cleavage of the Hf–O bond of the hafnium silicate cluster model HfF3-OSi(OH)3 by HF2⁻ in water, 1 M etchant, 3 more waters treated explicitly, bond from the metal to the incoming group forms first by ωB97M-V/SMD//B3LYP-D4 (remark: this method missed its lab check; the metal has fewer neighbors than in many solids, so may react far more easily than its film; the metal may hold too few waters; ωB97M-V's barriers on metals are below measured ones; forms with a further bridge, which can be much lower, were left out) => gas-phase electronic term ΔE‡_gas of the Gibbs energy of activation at 25 °C 117.2 kJ/mol, ΔΔG‡_solv (continuum model, 25 °C) -82.2 kJ/mol, ΔZPE term of the free-energy barrier ΔG‡ at 25 °C -0.2 kJ/mol, ΔH_therm contribution to ΔG‡(25 °C) -2.6 kJ/mol, entropic contribution (−TΔS‡) to the Gibbs free energy of activation at 25 °C 5.5 kJ/mol
amorphous GeSe2, reaction Ge-Se + HBr → Ge-Br + H-Se of one molecule with one Ge-Se bond, lowest found in a search over such bonds by PBE0-D3(BJ) on r2SCAN+rVV10 geometries (remark: barely checked against measurements; a learned potential made the glass; probably about 0.2 eV too low, to judge by coupled cluster on molecules) => energy of the transition state with respect to the separated reactants (free molecule and glass) 0.06 eV
amorphous mixed oxide of indium, gallium and zinc in the atomic proportions 1:4:1, Zn atom (bonded to 5 O at 1.89 to 2.22 Å), quenched, defect-free, sample ID 5 by r2SCAN with semicore states (remark: such values missed their lab check; a learned potential made the glass) => ⁶⁷Zn quadrupolar coupling constant C_Q -20.8 MHz
o-HfO2 in Pca21, Si_Hf–Sc_Hf complex, global-minimum configuration found for each charge state by DD-r2SCAN (remark: the supercell may bias an open shell's anisotropy; not checked against measurements) => lowest principal elastic dipole moment at charge -2 and EF = Ev (positive sign: defect expands the lattice) 3.1 eV, intermediate principal double-force moment of the defect (elastic dipole, positive = expansive), charge -2, Fermi level at the top of the valence band 7.6 eV, P_max(q = -2, EF = E_VBM), largest eigenvalue of the elastic dipole tensor (positive = expansion) 11.1 eV
amorphous Ga-Zn-O with Ga:Zn = 1:1, 17 O atoms (those within 4 Å of the defect) at an O vacancy with one H 2.2 Å away (charge -1; as H on metal; the missing O was bonded to 1 Ga and 3 Zn; the metals nearest to the vacant site are Zn at 1.5 Å, Zn at 1.9 Å, Zn at 2.1 Å, Ga at 2.3 Å and Ga at 3.4 Å) by r2SCAN (remark: not checked against measurements; a learned potential made the glass; the structure isn't a minimum in HSE06; metals trap two of the electrons; without the cell's charged background, about 0.2 eV higher per unit of positive charge) => average O 1s XPS binding-energy shift (initial-state approximation, referenced to the same atoms without the defect) -0.07 eV
a free-standing (100) film of 6 cation layers cut from polar orthorhombic (Pca21) HfO2, polar axis c, 1×2 cell, bare, doped with 2 Dy for Hf and 1 O vacancy per 51 Å² cell, dopants in the middle layers by r2SCAN+rVV10 (remark: not checked against measurements; the doped film is only metastable; the k-mesh can miss a band edge; 4f levels left out) => ionization energy of the surface with the higher vacuum level 7.67 eV, surface ionization potential on the side where the vacuum level lies lower 7.25 eV, electron affinity of the surface with the higher vacuum level 3.82 eV, electron affinity of the surface with the lower vacuum level 3.40 eV, calculated E_gap (counting any surface states) 3.85 eV
hydroxylated monoclinic ZrO2 (-111) facet with 4.5 μ-OH groups per nm², Si atom (bonded to 2 H and 2 Cl, and to 2 O of the surface) of intact adsorbed SiH2Cl2, adsorbed at an areal density of 0.75/nm² by HSE06 ΔSCF on r2SCAN+rVV10 geometries (remark: not checked against measurements; at best metastable, as a reacted form is lower; a bond of the surface opens) => Si 2p3/2 core-level shift relative to Si bonded to 2 H and 2 Cl in gas-phase SiH2Cl2 -2.52 eV
Cl_i in amorphous InGaZnO4 generated with a cooling rate of 270 K/ps, at a site where it sits at charge -1 as a chloride ion, Cl bonded to Zn at 2.38 Å, Zn at 2.40 Å and In at 2.75 Å, EF at the CBM, referenced to ½Cl2 by HISS (remark: a learned potential made the glass; not checked against measurements; one site in one model) => formation energy at charge -1 -1.51 eV
ZnS in F-43m, O on S's site at the Zn core of the 30° Shockley partial, Burgers vector 1/6⟨112⟩, line along ⟨110⟩, glide plane (111), core structure: glide set, unreconstructed, one defect per 15.2 Å of line by r2SCAN (remark: not checked against measurements) => (0/-2) transition level above the bulk valence band maximum for the defect at the dislocation core 1.80 eV
Si-doped BP (F-43m, 6.7×10²⁰ cm⁻³, 1.56% of P sites substituted), non-SOC calculation, ordered array of neutral impurities, host at its undoped r2SCAN lattice constants by HSE06 on r2SCAN geometries (remark: this method missed its lab check) => Drude effective mass for an equal density of holes in the rigid bands of the undoped host 0.398 m₀, unscreened plasmon energy of the undoped host at matched hole density in the rigid-band approximation (RBA) 1.52 eV
H-terminated Ge(001)-(2×1), reaction Cl(g) + H* → HCl(g) (abstraction by a radical) at a surface Ge atom, 2.56 nm² slab cell by rev-vdW-DF2//r2SCAN+rVV10 (remark: r2SCAN+rVV10 missed its lab check on barriers; no saddle was found; the barrier from the intact adsorbed state is unknown; the path is probably at a poor site) => overall energy barrier including desorption (largest rise from any state to a later one) 0.21 eV
antiparallel bilayer of MoGe2N4 in AbBcBbA BaAcAaB stacking, atomic planes listed from the bottom, A/B/C for anions and a/b/c for cations by LDA (remark: not checked against measurements) => interlayer distance between facing atomic planes 2.726 Å, interlayer shear mode (SM) frequency for rigid layers 22.9 cm⁻¹, interlayer breathing mode frequency in the rigid-layer approximation 29.3 cm⁻¹
a perfect crystal of fcc Cu, pulled normal to (321) at 0 K with the lateral lattice held and no shear, in its smallest cell, which allows no slip, tension positive by RPBE => axial stress at an applied strain of 0% 0.4 GPa, axial stress at an applied strain of 3% 5.4 GPa, axial stress at an applied strain of 6% 9.1 GPa, axial stress at an applied strain of 9% 11.9 GPa, axial stress at an applied strain of 12% 14.0 GPa, axial stress at an applied strain of 15% 15.3 GPa
bare NiSi (010) substrate (Pnma axes, b < a, c), surface Si atom (bonded to 4 Ni and Si, and to C and Ni of the adsorbate; level with the adsorbate-free surface's top heavy atom) beside intact adsorbed Ni(CO)4, adsorbed at an areal density of 0.89/nm² by r2SCAN ΔSCF on r2SCAN+rVV10 geometries (remark: its lab check passed, but had no case like this; the thin slab distorts; the surface is metastable, as it has a lower form; partly dissociated, with a bond stretched by over 18%; at best metastable, as a reacted form is lower) => Si 2p3/2 binding energy (referenced to the Fermi level, calibrated to one measured line) 99.77 eV, Si 2p3/2 relative binding energy (substrate line set to zero) 0.21 eV, initial-state component of the Si 2p3/2 binding energy shift with respect to the substrate line 0.22 eV, Si 2p3/2 core-level shift from the substrate line (final-state part only) -0.01 eV
OH-terminated α-cristobalite SiO2(101) with 4.9 single Si-OH groups per nm², band of the O-H stretch of weakly hydrogen-bonded OH bonded to Si (one mode per cell) at the reacting site before the step O-Ru(C5H5)* + H2O → O-Ru(OH)* + CpH (earlier: RuCp2 binds at O-H and loses Cp as CpH), lateral cell size 1.6 nm² by rev-vdW-DF2 (remark: not checked against measurements) => surface-normal component of the infrared intensity per cell 4.9 km/mol
initially bare Si(100), with buckled dimers (p(2×2)), after adding 10.2 Cl per nm², one impact of a neutral 35 eV Ar atom, incident along the normal, aimed at a point 0.1 Å from the middle of the widest gap between the top atoms, on a line that passes 0.29 Å from Cl 1.1 Å below the top and 0.60 Å from Si 3.0 Å below the top, slab at 0 K, depths below the host's highest atom, negative above it by r2SCAN molecular dynamics (remark: one trajectory, not a mean) => E_kin,proj(t = 45.7 fs) 1.83 eV, E_kin,proj(t = 68.7 fs) 1.02 eV, E_kin,proj(t = 104.6 fs) 0.55 eV, E_kin,proj(t = 142.7 fs) 0.53 eV, E_kin,proj(t = 220.7 fs) 0.54 eV, E_kin,proj(t = 259.5 fs) 0.53 eV
Si,C-codoped wurtzite AlN with 8.33% of the cation sites occupied by Si and 8.33% of the anion sites by C, zero stress, one Al44Si4C4N44 SQS supercell, coherent switching path through the planar layered-hexagonal structure by LDA (remark: the same calculation in r2SCAN+rVV10 missed its lab check; real films switch at far lower fields) => intrinsic coercive field for forward switching, from the steepest slope of the energy path 27.8 MV/cm, intrinsic coercive field from the maximum slope of the switching path, backward 28.0 MV/cm
CoCl2 adsorbed on the mixed cobalt/silicon-terminated (100) face of CoSi already covered with 3.4 N(CH3)2 species per square nanometer, simulation cell of 1.17 nm² in the surface plane by r2SCAN+rVV10//rev-vdW-DF2 (remark: the same calculation in rev-vdW-DF2 missed its lab check on clean surfaces; the energy of spin polarization is rev-vdW-DF2's; the slab's lower magnetic state isn't used) => energy of adsorption (negative = exothermic) -2.91 eV, ΔΔE_ads vs. clean surface (positive = weaker binding) 0.53 eV
breaking of the Si-O bond in a cluster model of SiO2, SiF3-OSi(OH)3, on reaction with HF2⁻ in the aqueous phase, associative pathway, 2 additional explicit waters, etchant concentration 1 mol/L by B3LYP-D4/C-PCM (remark: this method missed its lab check) => Gibbs free energy rise ΔG (25 °C, between the two barrier-defining points of ωB97M-V) 32.9 kJ/mol
hexagonal Os in P63/mmc, Ta solute atom at an Os lattice site near the I2 SF on (0001) by r2SCAN => net atomic charge of Ta from Bader analysis, site nearest the fault plane 1.53 e, distance between tantalum and its closest atom, for Ta on the site nearest the fault plane 2.724 Å, QTAIM charge of Ta at a site remote from the fault 1.54 e, Ta nearest-neighbour distance far from the fault plane 2.704 Å, defect relaxation volume away from the fault, in the bulk-like region 3.4 Å3
tetragonal Ru2Al3 in I4/mmm, potassium impurity atoms dissolved, element-rich limits at μi = μi(pure element) or where a vacancy formation energy reaches zero, other compounds neglected by r2SCAN (remark: this method missed its lab check; this route is in doubt) => Q (V_Al mechanism, equilibrium, Ru-rich, from the most stable site) 3.02 eV, equilibrium activation energy Q for diffusion via Al vacancies in the Al-rich limit, measured from its lowest-energy site 6.22 eV
self-trapped holes (a peroxide at charge +2) in amorphous Ga-Zn oxide (Ga:Zn = 1:5), within a few Å of an O site at the VBM, originally bonded to Zn (1.90 Å), Zn (1.98 Å), Zn (1.98 Å), Zn (2.01 Å), EF at the CBM, against the perfect film by HSE06 (relaxed in HSE06) (remark: a learned potential made the glass; not checked against measurements, and a related check on crystals missed; one site in one model; includes a lasting rearrangement of the glass) => formation energy at charge +1 2.04 eV
Cu substituting for one Si atom at a depth of 5.0 Å in Si/Ti-terminated TiSi(210), axes b < c < a by r2SCAN+rVV10 on rescaled rev-vdW-DF2 geometries (remark: the same calculation in rev-vdW-DF2 missed its lab check on pure metals) => substitutional formation energy E_form (Cu supplied by solid copper, Si removed to solid silicon) 1.37 eV
reactant complex (RC) for Sc(N(CH3)2)3 + O → Sc(CH3NCH2)(N(CH3)2)2 + OH, a gas-phase abstraction, total spin 1 by ωB97X-D3(BJ) => d(C–H) for the bond broken by the reaction 1.11 Å, bond order (Mayer) of the C–H bond broken on going from reactants to products 0.94, r_O–H (bond formed during the reaction) 2.69 Å, Mayer bond order for the oxygen–hydrogen bond established in the course of the reaction 0.00